First-principles data

Task: estimate the r2SCAN result for Ti on Si's site next to interstitial N in 4H-SiC (space group P63mc) (4H polytype, charge 0, Cs symmetry, atom: the defect's N, with 1 C, 1 Si and 1 Ti as neighbours).
Answer: on-site IFC along the stiffest principal axis (rest of the lattice fixed) 67.4 eV/Å², on-site force constant along the intermediate principal axis (all other atoms fixed) 22.1 eV/Å² and smallest eigenvalue of the on-site force-constant matrix with all other atoms held fixed 5.94 eV/Å²